DFT results

## Ti₂AgAl₃ in P3m1, No. 156
PBEsol results
ab-plane ρ × λ: 10.62 10⁻¹⁶ Ω m²
product of resistivity and electron mean free path along the c direction: 16.94 10⁻¹⁶ Ω m²
Poisson's ratio (Hill): 0.343
longitudinal wave velocity of the polycrystalline aggregate: 5.660 km/s
transverse sound velocity vt of the polycrystalline aggregate: 2.766 km/s
Debye temperature from elastic wave velocities: 363.9 K

## BaRh₂Sn in R-3m, No. 166, +1.5% uniaxial deformation along [0001]
r2SCAN+SOC results
density of states N(E) averaged over approximately EF ± 0.2 eV: 0.695 states/eV per atom
Fermi velocity averaged over the Fermi surface: 4.296 10⁵ m/s
energy difference ΔE with respect to the unstrained lattice: 1.440 meV atom⁻¹
uniaxial stress σ (positive in tension): 1.230 GPa